With HSE06, we obtain for ScInAlN3 (space group P3m1) (+1.5% uniaxial strain along [11-20], other dimensions held) a calculated band gap of 2.4 eV.
With r²SCAN, we obtain for AlGa2ScO6 (space group #146) a calculated band gap of 4.5 eV.
With LDA, we obtain for a sheet of CrCl3 (+3% biaxial strain in its plane) a calculated band gap of 1.4 eV.
Calculations on NiCo3Si8 (space group #65) with revPBE yield a calculated band gap of 0.0 eV.
With HSE06@PBE, we obtain for Ag2Mg3Te4 (space group #215) a calculated band gap of 1.7 eV.
Calculations on ordered Hf0.8Zr0.2N (space group #71) (+1.5% (001) biaxial strain, out-of-plane dimension fixed) with PBEsol yield a calculated band gap of 0.0 eV.
With r²SCAN, we obtain for TiNbSi4 (space group F222) a calculated band gap of 0.0 eV.
With HSE06, we obtain for InAlCdO4 (space group R3m) (on the lattice of InAlZnO4) a calculated band gap of 3.1 eV.
Calculations on CdTe (space group #181) (-1% uniaxial deformation along [0001]) with SCAN yield a calculated band gap of 0.4 eV. When unstrained CdTe (F-43m) is measured, the band gap is 1.56 eV (0 K).
With GW (G0W0@PBEsol), we obtain for GeHf2O6 (space group #21) a calculated band gap of 6.4 eV.
With HSE06@PBE, we obtain for ordered Mg0.4Zn0.6O (space group #44) (-1% isotropic strain within the (001) plane) a calculated band gap of 3.2 eV. In the lab, Mg0.4Zn0.6O (alloy, wurtzite, P63mc) shows an optical gap of 4.35 eV (film, 298 K, approximate, excitonic absorption edge, barrier layers, optical transmittance).
Calculations on α-quartz SiO2 (space group P3221) (+2.25% uniaxial strain along [0001], other dimensions held) with r²SCAN yield a calculated band gap of 6.3 eV. Experimentally, unstrained SiO2 (hexagonal, P3121) has a band gap of 8.9 eV (direct).